First-principles data

Compound & Case & Method & Net spin on the atom (in its Voronoi cell) [electrons] & Net f spin on the atom (in its PAW sphere) [electrons] \\
\hline
m-HfO$_2$ & Nb$_{\mathrm{Hf}}$-La$_{\mathrm{Hf}}$, charge -1, spin 1/2, about C1 symmetry, nucleus: La with 7 O at 2.25 to 2.44 Å, part of the defect, 3.34 Å from the atom with the most spin & HSE & 0.001 & 0.001 \\